oxygen-vacancy–nitrogen complex near the interface of an amorphous Hf<sub>0.5</sub>Zr<sub>0.5</sub>O<sub>2</sub> film on amorphous SiO<sub>2</sub>, 1.2 Å into the amorphous Hf0.5Zr0.5O2 from interface 1 by DFT (r2SCAN) (remark: one site in one model; the passivant doesn't stay bonded at the defect; the defect moves or rebonds away from this site; includes a wider rearrangement of the stack; an unsure charge correction; the same calculation in HSE06 missed its lab check) => ε(+5/+4) − E<sub>VBM</sub>, a-Hf<sub>0.5</sub>Zr<sub>0.5</sub>O<sub>2</sub> 0.71 eV